First-principles data

compound; symmetry; system; method; remark; result
Li₂OsFeN₆; R3̄; at 16 GPa; r2SCAN+rVV10; -; net moment 0.00 μB per atom
InAlN2; P-4m2; -; PBEsol; -; "elastic constant C13 136.4 GPa; elastic constant C33 222.5 GPa; elastic constant C44 110.0 GPa; Poisson's ratio (Hill average) 0.295; Vickers hardness (empirical estimate) 11.90 GPa; longitudinal speed of sound in a polycrystal 7.013 km/s"
KNaH₄N₂; Pm; -; AM05; doubtful: it includes the strain energy of another functional's geometry; energy of formation -0.29 eV per atom
C15 YIr₂; -; -1% biaxial strain in the (001) plane; MACE-MPA-0 (machine-learned potential); -; lowest optical phonon at the zone centre (negative if imaginary) 76.86 cm⁻¹